Simulation summary

rhombohedral nickel(II) carbonate [R$\bar{3}$c]
functional: revTPSS
magnetic moment: 0.00 μB per atom

triclinic Ba$_{3}$FeGe$_{5}$O$_{14}$ [P1]
functional: PBE+U
magnetic moment: 0.17 μB per atom

hexagonal FeNiGe [P6$_{3}$/mmc]
functional: TPSS
magnetic moment: 0.82 μB per atom

MoWCo4 [F-43m]
functional: r2SCAN
remark: doubtful
magnetic moment: 1.20 μB per atom

rhombohedral RuH$_{3}$ [R$\bar{3}$c], 8 GPa
functional: PBE
magnetic moment: 0.03 μB per atom

orthorhombic VNbO$_{4}$ [Cmmm]
functional: r2SCAN
magnetic moment: 0.32 μB per atom

monoclinic VSnSe$_{4}$ [P2/m]
functional: LDA
magnetic moment: 0.10 μB per atom

TiVO$_{4}$, two-dimensional structure, under an in-plane biaxial strain of -0.8%
functional: PBEsol
magnetic moment: 0.17 μB per atom

orthorhombic cobalt sulphate [Cmcm], 4.5 GPa
functional: PBEsol+U
magnetic moment: 0.50 μB per atom

monoclinic BiFe$_{2}$CoO$_{6}$ [P2$_{1}$/c]
functional: r2SCAN
magnetic moment: 0.00 μB per atom

Fe4P [Pm-3m]
functional: LDA
magnetic moment: 1.77 μB per atom

VPtSe4 [P-3m1]
functional: r2SCAN+rVV10
magnetic moment: 0.21 μB per atom